## KRuIrO6 in P312
r²SCAN shifted to the HSE06 gap results
no(589 nm): 5.34
refractive index nc at 589 nm: 2.20